Simulation summary

Compound; Space group; System; experiment; Functional; Remark; Result
tetragonal PbO; P4/nmm, #129; -; formation enthalpy -219 kJ/mol (litharge, 298 K); rev-vdW-DF2; -; formation energy -1.22 eV/atom
Mg6SeTe5; Cmmm; +2.4% biaxial strain in the (001) plane, other dimensions held; -; r2SCAN meta-GGA; without LO-TO splitting; top zone-centre optical mode 191 cm-1
GeBiSbTe4; -; sheet; -; DFT (PBE); -; average in-plane Young's modulus of the sheet 76.14 N/m
orthorhombic CoPt2Ni; Pmmm, #47; biaxially strained by -3% in the (001) plane; -; DFT (PBEsol); -; "N(E) within ~0.2 eV of EF 1.135 states/eV per atom; mean Fermi velocity ⟨vF⟩ 3.194 10⁵ m/s; spin polarization P close to the Fermi level -45.72 %; maximum atom-resolved spin moment 1.931 μ_B; ΔE vs. the undeformed cell 37.53 meV per atom; mean in-plane stress σ∥ (positive = tensile) -14.96 GPa"
orthorhombic PtSn4; Ccce, #68; -; -; rev-vdW-DF2; -; N(E) within ~0.2 eV of EF 0.372 states/eV per atom
GaN; -; under biaxial strain of +1.5% in the (0001) plane, other dimensions fixed; unstrained GaN (wurtzite, P63mc): band gap 3.44 eV (300 K); GW (G0W0 from PBE); -; calculated minimum direct band gap 2.661 eV
monoclinic NaTlSb2Te4; C2/m, #12; -; -; PBE0@PBE; -; calculated electronic band gap 1.28 eV
monoclinic NbW3S5Se3; Pm, #6; under biaxial strain of +2.25% in the (001) plane, other dimensions fixed; -; PBE+D3(BJ); -; "avg. NN distance rNN 2.463 Å; minimum first-shell distance around Nb 2.454 Å; largest Nb–ligand distance in the first coordination shell 2.574 Å"
WMoS2Se2; P3m1; -1.2% biaxial strain in the (0001) plane; -; PBE+D3(BJ); -; static dielectric constant κ 13.2
tetragonal TiGa; P4/nmm, #129; lattice fixed to that of TiAl; -; WC; -; "N(E) within ~0.2 eV of EF 0.926 states/eV per atom; mean Fermi velocity ⟨vF⟩ 2.692 10⁵ m/s"
trigonal Al2AsSb; P3m1, #156; -; -; PBEsol+D3; -; calculated minimum direct band gap 0.386 eV
monoclinic HfSn2PtSe8; C2/m, #12; -; -; DFT (PBEsol); -; formation energy -0.56 eV/atom